Computed values

crystal & space group & theory & result \\
\hline
Ni3Ge & No. 139 & r2SCAN meta-GGA & hyperbolic bandwidth 0.00 eV; mean interband ε″ (800–2500 nm) 38 \\
Ca2Ru2Si2B & C2/m & r2SCAN meta-GGA & shear modulus μ 55.6 GPa; Young's modulus E 139 GPa; ν 0.25; calculated density 4.66 g/cm³; bulk modulus under hydrostatic loading 88.8 GPa; universal anisotropy factor A_U 0.70 \\